We ran r2SCAN meta-GGA on YP5O14 [C2/c, monoclinic] and found that its enthalpy of formation is -2.54 eV atom⁻¹.
We ran DFT (PBEsol) on Pb3Mg [Pm-3m, cubic] and found that its enthalpy of formation is -0.02 eV atom⁻¹.